Computed values

Formula	System	Theory	Remark	Energy released on binding a free F atom, with the Fermi level at the valence-band maximum of amorphous InGaZnO4 [eV]	Dissociation energy for release of a free F atom, EF at midgap of a-InGaZnO4 [eV]
an O vacancy with added F near the interface of amorphous SiO2 on amorphous InGaZnO4 (model 2)	3.4 Å into the amorphous InGaZnO4 from interface 2	r²SCAN	one site in one model; includes a wider rearrangement of the stack; a lower structure may be missing; not checked against measurements	4.48	5.23